Calculated properties

We ran HSE on HfTi5In2 in Cmmm and found that its frequency of the highest optical mode at Γ in the computed cell is 267.7 1/cm and its enthalpy of mixing ΔH_mix from the I4/mmm end members Ti3In and Hf3In is 32.44 meV atom⁻¹. We ran r²SCAN+D3(BJ) on Ca2CdI5Br in Cm and found that its frequency of the highest optical mode at Γ in the computed cell is 215.3 1/cm and its enthalpy of mixing ΔH_mix from the C2/m end members Ca2CdI6 and Ca2CdBr6 is 2.282 meV atom⁻¹. When Rh5Co in P4/mmm (at 6 GPa) is calculated with PET-OMat-S (machine-learned potential), the frequency of the highest optical mode at Γ in the computed cell is 262.9 1/cm. When SiO2 in Ama2 is calculated with GGA-PBEsol, the frequency of the highest optical mode at Γ in the computed cell is 1184 1/cm. When SrMgCdAs2O8 in R3 is calculated with GGA-PBEsol, the frequency of the highest optical mode at Γ in the computed cell is 889.1 1/cm. When CaAu3Ga2 in Cmmm is calculated with PET-MAD-S 1.6 (machine-learned potential), the frequency of the highest optical mode at Γ in the computed cell is 231.6 1/cm. We ran SevenNet-l3i5 (machine-learned potential) on SrCu2O3 in Cmmm (at p = 10 GPa) and found that its frequency of the highest optical mode at Γ in the computed cell is 638.9 1/cm. We ran CHGNet 0.3.0 (machine-learned potential) on PtGe in Imm2 (using the SnGe cell parameters) and found that its frequency of the highest optical mode at Γ in the computed cell is 247.5 1/cm.